r2SCAN+rVV10 gives Pd3VTe4 (P-43m) a spectral position of the reflectivity minimum of 620 nm and a dip reflectivity R<sub>dip</sub> of 35 %.
r²SCAN gives Y<sub>3</sub>AgGa<sub>3</sub>Ge<sub>2</sub> (#189) a spectral position of the reflectivity minimum of 660 nm and a dip reflectivity R<sub>dip</sub> of 51 %.
r²SCAN gives TiZn<sub>15</sub> (#187) a spectral position of the reflectivity minimum of 420 nm and a dip reflectivity R<sub>dip</sub> of 70 %.
r²SCAN predicts that LaPdAgAu (R3m) has a spectral position of the reflectivity minimum of 500 nm and a dip reflectivity R<sub>dip</sub> of 44 %.
r²SCAN gives SrNiCu (P-6m2) a spectral position of the reflectivity minimum of 610 nm and a dip reflectivity R<sub>dip</sub> of 47 %.
r2SCAN+rVV10 predicts that PtV<sub>2</sub>S<sub>6</sub> (#12) has a spectral position of the reflectivity minimum of 540 nm and a dip reflectivity R<sub>dip</sub> of 37 %.
r²SCAN gives TiMoSi4 (C2/m) a spectral position of the reflectivity minimum of 430 nm and a dip reflectivity R<sub>dip</sub> of 43 %.
r²SCAN predicts that Y<sub>2</sub>ScZn<sub>6</sub> (#191) has a spectral position of the reflectivity minimum of 440 nm and a dip reflectivity R<sub>dip</sub> of 34 %.
r²SCAN gives Sc<sub>2</sub>S (#194) a spectral position of the reflectivity minimum of 440 nm and a dip reflectivity R<sub>dip</sub> of 25 %.
r²SCAN predicts that CaZn<sub>2</sub>In (#225) has a spectral position of the reflectivity minimum of 440 nm and a dip reflectivity R<sub>dip</sub> of 58 %.
r²SCAN predicts that YSc5Se6 (C2/m) has a spectral position of the reflectivity minimum of 430 nm and a dip reflectivity R<sub>dip</sub> of 6 %.
r²SCAN predicts that Mg<sub>8</sub>Pt<sub>2</sub>Si (#71) has a spectral position of the reflectivity minimum of 580 nm and a dip reflectivity R<sub>dip</sub> of 54 %.
r²SCAN predicts that LaCoNiAs<sub>2</sub> (#129) has a spectral position of the reflectivity minimum of 640 nm and a dip reflectivity R<sub>dip</sub> of 43 %.
r²SCAN predicts that Y<sub>6</sub>Rh<sub>5</sub>Cu (#65) has a spectral position of the reflectivity minimum of 460 nm and a dip reflectivity R<sub>dip</sub> of 35 %.
r²SCAN gives TiFe<sub>4</sub>Al<sub>8</sub> (#139) a spectral position of the reflectivity minimum of 440 nm and a dip reflectivity R<sub>dip</sub> of 43 %.
r²SCAN gives Sr<sub>3</sub>Zn<sub>2</sub>Ga<sub>4</sub> (#12) a spectral position of the reflectivity minimum of 470 nm and a dip reflectivity R<sub>dip</sub> of 23 %.